Calculations on Si7Ge2Sn5 (R3m) (2 GPa) with r²SCAN yield a change in volume of -2.748 %.

With r²SCAN, we obtain for Co3PdGeSi3 (R3) (20 GPa) a change in volume of -7.650 %.

With r²SCAN, we obtain for Pb4Ni3Pt2 (P3m1) (9 GPa) a change in volume of -6.452 %.

With r²SCAN, we obtain for Ga2Ba3O6 (I4/mmm) (20 GPa) a change in volume of -12.44 %.

Calculations on AlGa5B2N8 (P3m1) (6 GPa) with HSE06 yield a change in volume of -2.538 %.

Calculations on Hf3ZrSe3Te5 (P3m1) (at 3 GPa) with r2SCAN+D3(BJ) yield a change in volume of -7.900 %.

Calculations on ZrPt6Cu (P4/mmm) (at 8 GPa) with r²SCAN yield a change in volume of -3.030 %.

Calculations on Sc2Y2O (P4/mmm) (2 GPa) with r²SCAN yield a change in volume of -2.811 %.

With r2SCAN+D3(BJ), we obtain for C7H6N4S (P-1) (0.5 GPa) a change in volume of -3.897 %.

Calculations on Al6CuAgCo2 (P3m1) (3 GPa) with r²SCAN yield a change in volume of -2.224 %.

With PBEsol, we obtain for Cu9Mn2Sb (P4/mmm) (3 GPa) a change in volume of -2.056 %.

With HSE06+D3, we obtain for ordered GaSe0.625S0.375 (P3m1) (0.5 GPa) a change in volume of -2.332 %.

With r²SCAN, we obtain for NiIrSi (P4/nmm) (1.5 GPa) a change in volume of -0.619 %.

With r²SCAN, we obtain for PbCdS2 (P3m1) (at 1 GPa) a change in volume of -2.255 %.

With r²SCAN, we obtain for Ga3InN2As2 (R3m) (8 GPa) (remark: doubtful: the cell's symmetry or starting geometry may have kept it from a lower structure) a change in volume of -7.275 %.

Calculations on Ge2SiC (R-3m) (2 GPa) with r2SCAN+rVV10 yield a change in volume of -2.065 %.

With PBEsol, we obtain for BiCrTe2 (R-3m) (3 GPa) a change in volume of -6.373 %.

Calculations on AlY3Te6 (R-3) (4 GPa) with HSE06 yield a change in volume of -9.195 %.

Calculations on Ga4In3Sb3As4 (R3m) (4.5 GPa) with r²SCAN yield a change in volume of -6.643 %.

With PBEsol, we obtain for Al2Fe7 (P-3m1) (2.5 GPa) a change in volume of -1.404 %.

With PBEsol, we obtain for CoSc2Mg2 (I4/mmm) (8 GPa) a change in volume of -10.04 %.

With HSE06, we obtain for AlLuH6 (R-3m) (8 GPa) a change in volume of -8.326 %.

Calculations on Zr3Rh2Ga4 (P-6) (at 16 GPa) with r²SCAN yield a change in volume of -8.599 %.

With r²SCAN, we obtain for Pd9Mn7 (I4/mmm) (3 GPa) (remark: not the ground state) a change in volume of -1.934 %.